First-principles data

According to DFT (r2SCAN), ScFe$_2$GaC in Cmcm, #63 has a ΔH$_f$ of -0.24 eV/atom.

According to DFT (r2SCAN), WPdPt$_2$ in P4/mmm, #123 has a ΔH$_f$ of -0.25 eV/atom.

At the DFT (r2SCAN) level, BaCaPd$_2$ in Amm2, #38 shows a ΔH$_f$ of -0.59 eV/atom.

According to r2SCAN+rVV10, SrLa$_2$SnO in P4/mmm, #123 has a ΔH$_f$ of -1.67 eV/atom.